Calculated properties

r²SCAN+rVV10 predicts that SrAgTeF [P4/nmm] has a bulk elastic modulus of 55 GPa.
r²SCAN gives Ba3Ta2O8 [I41/a] a bulk elastic modulus of 93 GPa.
r²SCAN gives LiSn4Se8 [F-43m] a bulk elastic modulus of 40 GPa.
r²SCAN+rVV10 gives Lu2NiSn2 [C2/m] a bulk elastic modulus of 92 GPa.
r²SCAN gives Y3HfN4 [Cmmm] a bulk elastic modulus of 196 GPa.
r²SCAN predicts that Ti6InBi [Amm2] has a bulk elastic modulus of 96 GPa.
r²SCAN predicts that CsCl-type YbRu has a bulk elastic modulus of 118 GPa.
r²SCAN gives Ta8B11 [Imm2] a bulk elastic modulus of 303 GPa.
r²SCAN+rVV10 predicts that K2BeF4 (potassium fluoroberyllate) [Pnma] has a bulk elastic modulus of 39 GPa.
r²SCAN gives CsZnP [P63/mmc] a bulk elastic modulus of 38 GPa.
In the lab, ZrFe2 (C15 Laves, Fd-3m) shows a bulk modulus of 148.2 GPa (polycrystal, corrected for porosity, ultrasonic pulse-echo). r²SCAN predicts that C36 ZrFe2 [P63/mmc] has a bulk elastic modulus of 135 GPa.
PBEsol predicts that Ti4SiN2 [Cmcm] has a bulk elastic modulus of 209 GPa.